Compound, Symmetry, Case, Theory, Remark, Result, observed
triclinic Cd₃Ga₂HfO₈, P1, "Ag_Cd (site 3 of 3), sublattice concentration 1/6", HISS, doubtful, theoretical max. energy gap near EF 2.171 eV, -
tetragonal PtNiAuGa, P4mm, -, r2SCAN, -, D(E) averaged from about 0.4 eV below to about 0.4 eV above EF 0.364 states/eV per atom, -
rhombohedral CaCu₃, R-3m, -, r2SCAN, -, volume per atom 18.1 Å3/atom, -
monoclinic MnFe₅Co₆, C2/m, "Ni_Co (next to 6 Fe and 2 Mn), sublattice concentration 1/12", HSE06, doubtful: it includes the strain energy of another functional's geometry, energy of substitution 0.06 eV, -
orthorhombic ZrNbSb, Pnma, "V_Nb⁰, relative to the pure elements, supercell of 24 atoms", PBEsol, -, defect formation enthalpy ΔHf 1.28 eV, -
cubic Hf₆PtSn, Pm-3, "Sn_Pt⁰, relative to the pure elements, supercell of 32 atoms", PBEsol, -, defect formation enthalpy ΔHf 0.48 eV, -
Gd2B3C2, Cmmm, -, PBEsol+SOC, -, D(E) averaged from about 0.2 eV below to about 0.2 eV above EF 0.327 states/eV per atom; maximum site-projected spin moment 6.758 μ_B; maximum on-site orbital magnetic moment (absolute value) 0.024 μ_B, -
Pu4SbP3, Pm-3m, -, HSE06, doubtful: it includes the strain energy of another functional's geometry, excess enthalpy over a mechanical mixture of Fm-3m PuSb and Fm-3m PuP 53.27 meV per atom, -
AuTlSb, Pna21, "In substituting for Tl (site 2 of 2), 1 in 8", r2SCAN, -, unit cell dimension a 6.640 angstrom; cell length b 14.54 angstrom; length of lattice vector c 6.615 angstrom; average bond length at the dopant site (4 nearest neighbors) 2.907 angstrom; ΔV/V (per-atom volumes) -0.719 %, -
trigonal Ru₃Rh₄Co₇, P3m1, "Cu_Rh (site 4 of 4), 25% Cu substitution", PBEsol+DMFT, -, max. long-lived d moment (PM state) 0.990 μ_B; largest instantaneous d-shell magnetic moment 1.712 μ_B, -
orthorhombic Y₂PdCuAl₄, Amm2, "(010) face, d_slab = 6.4 Å", HSE06, -, D(E) averaged from about 0.2 eV below to about 0.2 eV above EF 0.594 states/eV per atom, -
orthorhombic NbWNi₂Ge₂, Pmn2₁, -, SevenNet-0 (machine-learned potential), -, bulk modulus K 197 GPa, -
Cs3KS2, P-4m2, "Bi substituting for S, 1 in 8", HISS, -, theoretical max. energy gap near EF 1.123 eV; theoretical energy gap between occupied and unoccupied states 1.123 eV; M_tot per cell 1 μ_B; maximum site-projected spin moment 0.637 μ_B, -
monoclinic Ti₄MnCo, P2/m, -, HSE06, -, D(E) averaged from about 0.4 eV below to about 0.4 eV above EF 0.697 states/eV per atom, -
8H-SiC, -, -, r2SCAN, -, unit cell dimension a 3.078 angstrom; length of lattice vector c 20.13 angstrom, "a = 3.078, c = 20.108 Å (8H)"
Sn3Ge4, C2/m, "(100) surface, 14.1 Å film, hydrogen-capped", HISS, -, theoretical minimum direct energy gap 0.751 eV, -
cubic Rb₂AgRhCl₆, Fm-3m, -, PBEsol, -, ΔHf -1.20 eV/atom, -
rhombohedral Ir₃Cu₂, R-3m, "Fe_Ir (next to 6 Cu and 6 Ir), sublattice concentration 1/21", PBEsol, -, unit cell dimension a 2.667 angstrom; length of lattice vector c 31.93 angstrom; average bond length at the dopant site (12 nearest neighbors) 2.620 angstrom; ΔV/V (per-atom volumes) -0.527 %, -
monoclinic YAl₃O₆, C2/c, "(100) face, d_slab = 9.6 Å", HSE12s, -, conduction band minimum below the vacuum level 1.91 eV, -
triclinic RaI₄, P-1, "S_I (site 2 of 4), sublattice concentration 1/24", r2SCAN, -, energy of substitution 1.62 eV, -
monoclinic Sr₂CaP₄, Cc, "Caᵢ⁰, relative to the pure elements, supercell of 28 atoms", LDA, doubtful: it includes the strain energy of another functional's geometry, defect formation enthalpy ΔHf 0.63 eV, -
orthorhombic Ta₄TiTl₃, Cmmm, -, PBEsol, -, volume per atom 18.9 Å3/atom, -
wurtz-kesterite Ag₂ZnSiS₄, -, "Bi_S (site 4 of 4), sublattice concentration 1/16", r2SCAN+rVV10, -, M_tot per cell 1 μ_B; maximum site-projected spin moment 0.237 μ_B, -
tetragonal ZrNi₂Si₂, I4/mmm, "Ag_Ni, sublattice concentration 1/10", LDA, -, D(E) averaged from about 0.4 eV below to about 0.4 eV above EF 0.555 states/eV per atom, -
monoclinic Hf₂WTiO₈, C2, "V_Hf⁰, cell size N_atoms = 36", r2SCAN, "doubtful: the average over energy may be far from the value at the Fermi level itself, and can even change the other way", D(E) averaged from about 0.4 eV below to about 0.4 eV above EF 0.181 states/eV per atom, -
NbCr₂Se₆, -, "V_Se⁰ (next to 2 Cr and 1 Nb) in a sheet, cell size N_atoms = 27", HSE06, doubtful: this k-mesh is coarse for a metal, work function 5.50 eV, -
TiCo₂Al₂, -, "(100) thin film, t ≈ 11 Å, outermost Al atoms replaced with Cu", PBEsol, -, ⟨dNN⟩ 2.400 angstrom; separation of the outermost nuclei along the surface normal 9.980 angstrom; distance from a substituted site to the nearest host atom in the film 2.456 angstrom, -
HfRuSi, Pnma, "(010) surface, 6.1 Å film", mBEEF, doubtful: it includes the strain energy of another functional's geometry, γ_surf 2.55 J m⁻², -
tetragonal ZrTiN₂, P4mm, "V_N⁰ (site 4 of 6), relative to the pure elements, supercell of 48 atoms", PET-OMat-S (machine-learned potential), -, defect formation enthalpy ΔHf 3.30 eV, -
tetragonal Sc₂Pt₁₁AuIn₂, I4/mmm, -, PET-OMAD-S (machine-learned potential), -, "VRH shear modulus G 76.66 GPa; Hill-averaged Young's modulus 202.2 GPa; max. Γ phonon freq. (computed cell) 247.0 1/cm; Poisson's ratio (Hill) 0.319; polycrystalline P-wave velocity 4.061 km/s; speed of sound (shear waves, polycrystal) 2.094 km/s", -
SrZnAsF, -, "(100) thin film, t ≈ 8 Å, outermost As atoms replaced with Sb", HSEsol, -, conduction band minimum below the vacuum level 2.55 eV, -
hexagonal Co₄Cu, P-6m2, "Au_Cu, 25% Au substitution", r2SCAN, -, D(E) averaged from about 0.4 eV below to about 0.4 eV above EF 0.794 states/eV per atom; spin polarization near the Fermi level -66.24 %; M_tot per cell 28.13 μ_B; maximum site-projected spin moment 1.903 μ_B, -